Computed values

An ordered monolayer of the thiol C11H24OS (R-SH → RS* + ½ H2, R = 11-hydroxyundecyl) on bare RuAl(110) surface (2-molecule cell, 5.32 molecules/nm²) was studied in r²SCAN+rVV10 on rev-vdW-DF2 geometries (remark: not checked against measurements; r2SCAN+rVV10's magnetism here may be an artefact), where its reaction energy per molecule (from the uncoated surface and the gas, negative if favourable) equals -3.12 eV and its work function of the uncoated surface equals 4.81 eV.
Within HSE06, $\mathrm{Mn_{Zr}}$ in monoclinic ZrO$_2$ (charge +2, spin 1/2, about C1 symmetry, nucleus: Zr with 7 O at 2.03 to 2.33 Å, 3.94 Å from the atom with the most spin) (remark: hardly checked against measurements for such a metal; the ground state is unsure; may be spin-contaminated; the isotropic part lacks core polarization) is found to have an axial ⁹¹Zr hyperfine coupling b (A∥ = a + 2b) of -1.07 MHz.